Relaxed structures from a DFT study of interstitial Cu at the perfect screw dislocation in CdTe (F-43m)

They can include metastable forms and reference structures, such as a clean host or a free molecule. Learned potentials proposed many of the starting structures, and made any amorphous part.

The defect in the dipole's cell (Cd288CuTe288, charge +1), relaxed in r2SCAN:
577
Lattice="24.4714 -22.6404 2.3182 23.7863 22.6404 -2.3204 0 0 18.5481" pbc="T T T"
Te 14.306 10.785 -1.07
Cd 33.045 11.873 -0.873
Cd 30.343 8.11 -0.796
Cd 16.989 11.691 -0.771
Te 27.683 7.123 -0.662
Te 30.363 10.938 -0.704
Te 16.986 14.52 -0.726
Cd 22.313 7.974 -0.642
Te 22.333 10.809 -0.621
Cd 24.993 11.794 -0.595
Cd 19.637 15.497 -0.46
Cd 27.651 15.612 -0.487
Te 24.992 14.626 -0.43
Te 27.59 18.438 -0.191
Te 19.599 18.327 -0.108
Cd 22.247 19.322 -0.08
Te 2.279 -0.458 0.276
Cd 4.936 0.522 0.315
Cd 45.152 0.424 0.404
Cd 14.451 -3.308 0.488
Te 10.293 -0.432 0.53
Te 42.484 -0.575 0.577
Te 4.902 3.349 0.573
Cd 7.568 4.298 0.765
Te 7.578 7.135 0.816
Cd 39.774 4.222 0.853
Te 36.393 -4.235 1.027
Te 39.75 7.057 1.023
Cd 36.16 -7.105 1.133
Cd 37.069 0.565 1.085
Te 37.06 3.378 1.144
Cd 10.265 8.024 1.088
Cd 12.972 11.74 1.227
Te 12.946 3.244 1.298
Cd 34.381 8.089 1.293
Cd 11.931 -6.95 1.435
Cd 12.917 0.409 1.406
Te 15.629 6.993 1.378
Te 34.379 10.921 1.429
Cd 15.634 4.155 1.541
Cd 31.662 4.371 1.512
Te 31.692 7.19 1.513
Te 18.33 10.751 1.545
Te 9.259 -7.931 1.64
Te 34.332 -0.213 1.586
Cd 18.308 7.919 1.568
Cd 29.009 11.856 1.629
Te 11.935 -4.116 1.746
Te 20.997 3.233 1.72
Te 29.017 3.368 1.719
Te 23.669 7.057 1.678
Cd 26.329 8.042 1.66
Te 26.348 10.874 1.713
Cd 20.989 11.736 1.697
Cd 34.084 -2.955 1.781
Te 18.341 -0.578 1.841
Cd 23.652 4.226 1.771
Te 20.991 14.568 1.844
Te 29.01 14.687 1.81
Cd 20.996 0.405 1.946
Cd 28.997 0.548 1.908
Cd 23.645 15.558 1.899
Cd 6.462 -3.219 2.008
Te 26.367 -0.466 2.006
Te 23.582 18.382 2.219
Cd 26.234 19.373 2.152
Te 23.847 -4.28 2.443
Cd 26.482 -3.277 2.414
Te 31.753 -4.233 2.455
Cd 18.511 -3.359 2.507
Te 6.28 -0.431 2.616
Cd 0.925 0.477 2.617
Te 46.522 -0.507 2.69
Te 29.358 -7.979 2.843
Cd 23.962 -7.102 2.774
Te 15.863 -4.301 2.813
Cd 24.004 -18.416 2.871
Te 21.301 -8.066 2.861
Cd 8.926 0.543 2.854
Te 21.332 -19.384 2.953
Te 24.006 -15.58 2.99
Cd 26.676 -14.617 2.99
Te 26.688 -11.777 2.956
Cd 21.315 -10.898 2.998
Cd 29.359 -10.826 3.033
Cd 32.048 -7.09 2.952
Cd 41.097 0.347 2.958
Cd 18.648 -14.668 3.125
Cd 15.934 -7.118 3.125
Te 41.081 3.206 3.142
Te 8.921 3.366 3.095
Te 18.642 -11.835 3.175
Te 34.746 -11.768 3.253
Cd 37.851 -3.283 3.257
Te 38.355 -0.482 3.351
Te 11.603 7.055 3.432
Cd 38.416 8.033 3.368
Cd 13.273 -10.793 3.541
Te 37.469 -8.056 3.474
Cd 35.728 4.314 3.5
Cd 11.598 4.213 3.583
Te 35.723 7.142 3.595
Te 14.298 10.791 3.572
Te 13.265 -7.956 3.711
Cd 14.29 7.954 3.676
Te 14.297 -0.662 3.847
Te 33.024 3.467 3.821
Cd 30.341 8.113 3.846
Cd 33.043 11.877 3.772
Cd 40.141 -7.123 3.902
Cd 32.947 0.666 3.949
Te 16.965 3.185 3.882
Te 19.657 6.978 3.89
Te 30.362 10.941 3.936
Cd 16.985 11.682 3.853
Te 17.008 14.508 3.891
Cd 7.898 -7.008 3.984
Cd 19.634 4.145 4.022
Cd 27.66 4.296 4.038
Te 27.682 7.124 3.976
Cd 22.314 7.975 3.992
Te 22.336 10.809 4.012
Cd 24.996 11.794 4.038
Cd 16.944 0.341 4.115
Te 25.007 3.303 4.097
Cd 27.654 15.611 4.147
Cd 10.468 -3.169 4.192
Te 30.356 -0.408 4.24
Te 24.996 14.625 4.201
Cd 19.648 15.511 4.167
Te 7.826 -4.172 4.286
Te 22.364 -0.523 4.29
Cd 25.008 0.478 4.306
Te 27.597 18.437 4.439
Te 40.13 -4.349 4.515
Cd 42.759 -3.312 4.539
Te 19.584 18.328 4.525
Cd 22.227 19.325 4.558
Cd 22.499 -3.329 4.741
Te 19.856 -4.314 4.838
Te 27.831 -4.239 4.752
Cd 30.44 -3.194 4.77
Te 2.277 -0.458 4.915
Cd 45.16 0.433 5.041
Cd 4.933 0.521 4.953
Te 25.322 -8.027 5.104
Cd 27.987 -7.065 5.144
Cd 14.451 -3.308 5.125
Te 25.36 -19.333 5.177
Cd 28.027 -18.364 5.214
Cd 19.95 -7.133 5.176
Te 42.494 -0.547 5.222
Te 10.292 -0.433 5.166
Te 4.901 3.348 5.211
Cd 19.971 -18.466 5.291
Te 28.033 -15.527 5.311
Cd 22.653 -14.665 5.315
Te 22.663 -11.826 5.314
Cd 25.331 -10.865 5.269
Te 33.444 -7.943 5.319
Te 19.981 -15.625 5.43
Cd 30.705 -14.572 5.441
Te 30.725 -11.729 5.367
Te 17.284 -8.064 5.436
Cd 7.566 4.296 5.402
Cd 17.296 -10.894 5.505
Cd 33.411 -10.801 5.546
Cd 39.78 4.221 5.493
Te 7.577 7.132 5.452
Te 36.387 -4.258 5.653
Te 39.753 7.056 5.66
Cd 10.264 8.022 5.725
Te 14.611 -11.771 5.833
Cd 36.151 -7.105 5.784
Cd 37.142 0.542 5.751
Te 37.075 3.359 5.788
Te 12.945 3.242 5.934
Cd 34.382 8.084 5.941
Cd 12.962 11.767 5.867
Cd 12.916 0.408 6.042
Te 15.629 6.987 6.011
Cd 11.931 -6.949 6.074
Te 34.379 10.917 6.071
Te 34.374 -0.189 6.247
Cd 15.634 4.151 6.176
Cd 31.661 4.372 6.156
Te 31.689 7.192 6.154
Cd 18.313 7.902 6.196
Te 18.341 10.73 6.16
Te 9.259 -7.927 6.279
Te 23.666 7.056 6.314
Cd 26.325 8.043 6.297
Cd 20.989 11.742 6.328
Cd 29.005 11.858 6.268
Te 11.935 -4.115 6.384
Te 20.994 3.233 6.357
Te 29.014 3.37 6.356
Cd 23.65 4.225 6.407
Te 26.344 10.875 6.35
Te 29.008 14.689 6.448
Cd 34.17 -2.926 6.534
Te 18.34 -0.58 6.477
Cd 28.992 0.551 6.544
Te 20.996 14.572 6.475
Cd 23.65 15.555 6.531
Cd 6.468 -3.219 6.641
Te 26.362 -0.465 6.64
Cd 20.994 0.405 6.583
Te 23.598 18.381 6.838
Cd 26.246 19.375 6.782
Cd 38.805 -3.53 7.046
Cd 26.472 -3.276 7.039
Te 23.839 -4.281 7.076
Te 31.803 -4.213 7.112
Cd 18.511 -3.36 7.143
Te 46.517 -0.506 7.331
Te 6.28 -0.432 7.253
Cd 0.919 0.476 7.256
Cd 23.961 -7.103 7.409
Te 15.863 -4.303 7.449
Cd 24.01 -18.41 7.507
Te 21.299 -8.066 7.498
Te 29.365 -7.971 7.483
Cd 8.926 0.541 7.491
Te 21.34 -19.376 7.589
Te 24.01 -15.575 7.627
Cd 26.68 -14.612 7.628
Te 26.692 -11.772 7.594
Cd 21.315 -10.899 7.635
Cd 32.057 -7.077 7.604
Cd 41.075 0.371 7.607
Cd 29.363 -10.818 7.672
Te 8.919 3.364 7.732
Cd 18.65 -14.669 7.763
Te 18.642 -11.836 7.813
Cd 15.933 -7.119 7.763
Te 41.095 3.219 7.783
Te 34.745 -11.773 7.889
Te 38.444 -0.687 7.895
Cd 38.415 8.024 8.006
Te 37.467 -8.045 8.127
Cd 35.738 4.29 8.144
Te 11.601 7.049 8.069
Cd 13.272 -10.795 8.181
Cd 11.598 4.207 8.221
Te 35.726 7.12 8.236
Te 14.302 10.777 8.197
Te 13.264 -7.958 8.35
Cd 14.289 7.943 8.309
Cd 33.04 11.878 8.41
Cd 40.179 -7.117 8.494
Te 14.296 -0.663 8.484
Te 16.964 3.183 8.519
Te 33.023 3.467 8.462
Te 19.654 6.978 8.53
Cd 30.336 8.115 8.484
Cd 17.004 11.622 8.481
Te 17.051 14.436 8.482
Cd 7.896 -7.005 8.623
Cd 32.947 0.665 8.59
Te 27.677 7.125 8.613
Cd 22.311 7.974 8.628
Te 22.332 10.808 8.646
Te 30.359 10.943 8.574
Te 25.004 3.303 8.734
Cd 19.633 4.144 8.66
Cd 27.656 4.296 8.675
Cd 24.992 11.794 8.675
Cd 10.467 -3.169 8.83
Cd 16.943 0.34 8.752
Te 24.995 14.626 8.839
Cd 19.656 15.498 8.813
Cd 27.653 15.612 8.785
Te 7.825 -4.17 8.925
Te 22.361 -0.524 8.928
Te 30.348 -0.402 8.873
Cd 25.005 0.477 8.942
Te 19.631 18.324 9.135
Te 27.596 18.439 9.078
Cd 42.637 -3.447 9.175
Cd 22.267 19.326 9.179
Te 40.054 -4.464 9.316
Te 27.807 -4.245 9.379
Cd 22.497 -3.33 9.377
Cd 30.408 -3.192 9.38
Te 19.854 -4.316 9.475
Te 2.279 -0.457 9.552
Cd 4.934 0.521 9.589
Te 25.316 -8.03 9.741
Cd 45.126 0.404 9.681
Te 25.359 -19.334 9.816
Cd 19.949 -7.135 9.813
Cd 27.98 -7.069 9.778
Cd 14.451 -3.309 9.762
Te 42.48 -0.619 9.841
Te 10.293 -0.433 9.804
Te 4.9 3.348 9.848
Cd 19.985 -18.463 9.931
Cd 28.025 -18.364 9.851
Te 28.033 -15.527 9.948
Cd 25.329 -10.867 9.906
Cd 22.654 -14.665 9.953
Te 22.661 -11.827 9.952
Te 30.729 -11.726 10.003
Te 33.469 -7.934 9.955
Cd 7.566 4.295 10.039
Te 19.982 -15.623 10.069
Cd 30.706 -14.57 10.076
Cd 17.294 -10.899 10.143
Te 17.283 -8.068 10.073
Cd 39.754 4.191 10.125
Te 7.574 7.131 10.089
Cd 33.415 -10.789 10.176
Te 36.427 -4.188 10.267
Cd 37.134 0.36 10.265
Te 39.742 7.03 10.299
Cd 36.161 -6.985 10.421
Te 37.08 3.223 10.387
Cd 10.261 8.016 10.361
Te 14.61 -11.78 10.471
Cd 12.964 11.726 10.494
Te 12.945 3.24 10.573
Te 15.628 6.984 10.649
Cd 34.381 8.083 10.571
Cd 11.929 -6.949 10.712
Cd 12.916 0.406 10.681
Te 34.378 10.915 10.706
Cd 15.634 4.148 10.814
Cd 31.655 4.375 10.789
Te 31.687 7.194 10.79
Cd 18.314 7.892 10.843
Te 18.342 10.721 10.815
Te 9.256 -7.926 10.918
Te 34.361 -0.29 10.85
Cd 26.322 8.044 10.935
Cd 29.002 11.86 10.906
Te 11.934 -4.116 11.021
Te 20.992 3.235 10.997
Te 29.011 3.37 10.993
Cd 23.648 4.226 11.045
Te 23.662 7.058 10.952
Te 26.341 10.876 10.989
Cd 20.992 11.728 10.969
Cd 34.108 -3.063 11.1
Te 18.34 -0.58 11.115
Te 21.005 14.56 11.119
Te 29.005 14.69 11.087
Cd 20.993 0.406 11.221
Cd 28.987 0.549 11.179
Cd 23.656 15.555 11.172
Cd 6.467 -3.218 11.28
Te 26.358 -0.466 11.278
Cd 26.247 19.375 11.424
Te 23.598 18.38 11.482
Te 23.834 -4.284 11.713
Te 31.714 -4.239 11.742
Cd 26.467 -3.278 11.675
Cd 18.51 -3.361 11.78
Te 6.281 -0.431 11.89
Cd 0.92 0.477 11.892
Cd 23.956 -7.107 12.047
Te 46.519 -0.508 11.965
Cd 23.999 -18.423 12.145
Te 21.295 -8.072 12.135
Te 29.349 -7.989 12.118
Te 15.862 -4.304 12.086
Cd 8.927 0.542 12.128
Te 21.332 -19.398 12.23
Te 26.684 -11.782 12.231
Cd 32.036 -7.086 12.209
Cd 41.113 0.33 12.197
Cd 43.75 4.166 12.24
Te 24.004 -15.586 12.264
Cd 26.673 -14.623 12.264
Cd 21.308 -10.905 12.272
Cd 29.355 -10.834 12.306
Cd 18.637 -14.684 12.4
Cd 15.932 -7.12 12.399
Te 41.078 3.188 12.415
Te 8.92 3.365 12.369
Te 18.636 -11.848 12.45
Te 34.739 -11.779 12.522
Cd 37.843 -3.343 12.535
Te 38.381 -0.54 12.635
Cd 38.409 8.019 12.637
Te 37.466 -8.077 12.734
Cd 35.751 4.253 12.712
Te 11.602 7.051 12.706
Cd 13.271 -10.797 12.816
Te 14.304 10.777 12.838
Cd 11.598 4.208 12.858
Te 35.727 7.092 12.85
Cd 14.291 7.94 12.947
Te 13.264 -7.96 12.986
Cd 33.04 11.879 13.044
Cd 40.184 -7.291 13.076
Te 14.297 -0.663 13.123
Te 33.032 3.453 13.08
Cd 30.334 8.116 13.12
Cd 17.001 11.631 13.128
Te 17.035 14.458 13.138
Cd 32.957 0.651 13.16
Te 16.965 3.184 13.158
Te 19.653 6.981 13.18
Te 27.676 7.126 13.25
Te 30.358 10.943 13.21
Cd 7.893 -7.004 13.262
Cd 19.633 4.146 13.303
Cd 27.654 4.297 13.31
Cd 22.312 7.972 13.27
Te 22.332 10.806 13.292
Cd 24.992 11.794 13.316
Cd 16.945 0.34 13.391
Te 25.003 3.303 13.371
Cd 19.663 15.489 13.442
Cd 27.651 15.612 13.426
Cd 10.467 -3.168 13.468
Te 30.354 -0.402 13.505
Te 24.992 14.626 13.484
Te 40.205 -4.514 13.589
Te 7.824 -4.169 13.563
Te 22.36 -0.524 13.565
Cd 25.003 0.477 13.58
Te 27.594 18.438 13.72
Cd 42.787 -3.344 13.778
Te 19.61 18.32 13.784
Cd 22.258 19.321 13.82
Te 27.792 -4.248 14.023
Cd 22.495 -3.331 14.015
Cd 30.386 -3.188 14.026
Te 19.853 -4.317 14.113
Te 2.279 -0.457 14.188
Cd 4.935 0.522 14.226
Cd 45.145 0.416 14.315
Te 25.313 -8.034 14.378
Cd 19.946 -7.137 14.45
Cd 27.978 -7.072 14.414
Cd 14.451 -3.309 14.399
Te 10.293 -0.432 14.441
Te 25.359 -19.334 14.453
Cd 28.025 -18.364 14.489
Cd 25.325 -10.871 14.542
Te 42.478 -0.584 14.486
Te 4.901 3.349 14.486
Te 28.032 -15.527 14.586
Cd 22.647 -14.672 14.587
Te 22.657 -11.833 14.588
Te 30.728 -11.728 14.64
Te 33.456 -7.936 14.579
Te 19.976 -15.634 14.705
Cd 30.705 -14.572 14.714
Te 17.281 -8.07 14.709
Cd 7.567 4.296 14.677
Te 7.575 7.133 14.727
Cd 17.291 -10.902 14.778
Cd 33.414 -10.796 14.81
Cd 39.771 4.208 14.756
Te 39.747 7.045 14.933
Cd 36.169 -7.107 15.034
Te 36.422 -4.243 14.998
Cd 37.089 0.522 14.958
Te 37.064 3.343 15.045
Cd 10.263 8.018 14.998
Te 14.608 -11.785 15.105
Cd 12.967 11.723 15.136
Te 12.946 3.243 15.21
Cd 34.386 8.071 15.185
Cd 11.93 -6.95 15.348
Cd 12.917 0.408 15.318
Te 15.63 6.989 15.288
Te 34.38 10.906 15.334
Cd 31.664 4.365 15.41
Te 31.692 7.186 15.419
Te 34.344 -0.229 15.484
Cd 15.635 4.151 15.452
Cd 18.31 7.914 15.487
Te 18.331 10.746 15.47
Cd 29.005 11.859 15.544
Te 9.257 -7.926 15.554
Te 20.995 3.233 15.636
Te 29.016 3.371 15.626
Te 23.666 7.056 15.591
Cd 26.325 8.042 15.574
Te 26.344 10.875 15.627
Cd 20.989 11.734 15.609
Te 11.935 -4.116 15.659
Cd 34.087 -2.972 15.676
Cd 23.65 4.224 15.684
Te 29.007 14.689 15.725
Te 18.341 -0.579 15.754
Cd 28.989 0.552 15.808
Te 20.987 14.568 15.764
Cd 23.645 15.555 15.814
Cd 6.466 -3.218 15.919
Te 26.361 -0.465 15.913
Cd 20.995 0.405 15.861
Cu 40.074 -4.56 16.037
Te 23.586 18.381 16.126
Cd 26.239 19.373 16.063
Cd 26.46 -3.276 16.319
Te 23.831 -4.284 16.353
Te 31.75 -4.232 16.365
Cd 18.512 -3.36 16.419
Te 6.282 -0.43 16.527
Cd 0.921 0.476 16.528
Te 46.518 -0.512 16.602
Cd 23.957 -7.106 16.684
Te 15.864 -4.303 16.724
Cd 23.999 -18.419 16.781
Te 21.296 -8.07 16.772
Te 29.357 -7.981 16.753
Cd 8.928 0.544 16.765
Te 21.329 -19.39 16.862
Te 24.004 -15.583 16.9
Cd 26.674 -14.62 16.901
Te 26.687 -11.779 16.867
Cd 21.311 -10.903 16.908
Cd 29.358 -10.829 16.943
Cd 32.047 -7.089 16.852
Cd 41.106 0.355 16.862
Cd 18.643 -14.675 17.035
Cd 15.932 -7.12 17.036
Te 8.922 3.367 17.006
Te 18.638 -11.841 17.086
Te 41.08 3.208 17.054
Te 34.741 -11.774 17.16
Cd 37.886 -3.249 17.226
Te 38.356 -0.464 17.284
Te 11.604 7.056 17.343
Cd 38.415 8.029 17.274
Te 37.472 -8.073 17.38
Cd 35.725 4.312 17.384
Cd 13.271 -10.798 17.45
Cd 11.599 4.213 17.495
Te 35.721 7.139 17.497
Te 13.264 -7.961 17.621
Cd 14.293 7.947 17.587
Cd 40.179 -7.225 17.738
Te 33.022 3.465 17.722
Te 14.298 -0.661 17.759
Cd 32.933 0.666 17.822
Te 16.965 3.186 17.796
Te 19.655 6.984 17.813
Cd 7.895 -7.005 17.898
Cd 19.633 4.149 17.938
Cd 27.662 4.295 17.948
Cd 16.944 0.342 18.028
Te 25.009 3.302 18.009
Cd 10.466 -3.168 18.105
Te 30.344 -0.406 18.141
Te 7.823 -4.169 18.201
Te 22.367 -0.525 18.203
Cd 25.01 0.477 18.22
Cd 42.778 -3.341 18.438
Te 40.169 -4.474 18.48
Te 27.806 -4.246 18.656
Cd 22.5 -3.33 18.659
Cd 30.405 -3.193 18.658
Te 19.857 -4.314 18.752
Te 25.317 -8.031 19.014
Te 25.357 -19.335 19.089
Cd 28.024 -18.364 19.125
Cd 19.95 -7.134 19.087
Cd 27.981 -7.07 19.051
Cd 19.972 -18.467 19.199
Te 28.032 -15.527 19.222
Cd 22.65 -14.668 19.225
Te 22.66 -11.829 19.225
Cd 25.327 -10.869 19.179
Te 33.454 -7.938 19.222
Te 19.978 -15.627 19.341
Te 30.727 -11.727 19.277
Te 17.284 -8.065 19.347
Cd 30.705 -14.571 19.351
Cd 17.295 -10.896 19.415
Cd 33.415 -10.801 19.453
Te 14.611 -11.775 19.742
